DFT results

Crystal  Case  Functional  Remark  ¹⁴N quadrupole coupling constant e²qQ/h [MHz]  Spin-up minus spin-down electron count in the atom's Voronoi cell [electrons]
wurtzite AlN  Hf-Ti pair (HfAl–TiAl), charge -1, spin 3/2, about C1 symmetry, nucleus: N with 4 Al at 1.87 to 1.92 Å, 3.53 Å from the atom with the most spin  r2SCAN on HSE06 geometries  the ground state is unsure  -0.20  0.044